First-principles data

Within r2SCAN+U, TlV(SO<sub>4</sub>)<sub>2</sub> in C2/m, #12 is found to have a heat of formation of -1.77 eV per atom.

Within DFT (r2SCAN), Li3AlN2 in I-42d is found to have a rigidity modulus of 103.2 GPa and an E of 237 GPa.

ThIn in I4<sub>1</sub>/amd, #141 (NM calculation) was studied in DFT (r2SCAN), where its heat of formation equals -0.39 eV per atom.

Within r2SCAN+rVV10, TaSCl in P31m is found to have a theoretical band gap of 0.88 eV.

Within DFT (r2SCAN), CrB<sub>2</sub> in P6<sub>3</sub>/mmc, #194 is found to have a heat of formation of -0.18 eV per atom. Experiment gives CrB2 (hexagonal, P6/mmm) a formation enthalpy of -125.5 kJ/mol (298 K).

Within DFT (r2SCAN), MoOs<sub>2</sub>B in P-6m2, #187 is found to have an atomic volume of 12.6 Å³ per atom.

Sr<sub>3</sub>MnN<sub>3</sub> in P6<sub>3</sub>/m, #176 was studied in DFT (r2SCAN), where its atomic volume equals 19.0 Å³ per atom.

ZrOSe in P3m1 was studied in r2SCAN with spin-orbit coupling, where its r²SCAN spin-splitting energy ΔE at the VBM equals 0.000 meV, its Rashba spin-orbit coupling strength at the top of the valence band in r2SCAN equals 0.00 eV Å, its r2SCAN spin splitting at the conduction band minimum equals 68 meV and its valence-band-edge valley splitting calculated with r²SCAN equals 0.000 meV.

UTc<sub>2</sub>Sn in P6<sub>3</sub>/mmc, #194 was studied in DFT (PBE), where its atomic volume equals 20.2 Å³ per atom.

Within DFT (r2SCAN), CaPd<sub>5</sub>Ge<sub>3</sub> in Cmcm, #63 is found to have an atomic volume of 18.0 Å³ per atom.

Within hybrid DFT (HSE06), orthorhombic CdSO4 in Cmcm is found to have a theoretical smallest direct gap of 5.64 eV.

Ba<sub>3</sub>TaVO<sub>8</sub> in P-3, #147 was studied in DFT (r2SCAN), where its atomic volume equals 16.0 Å³ per atom.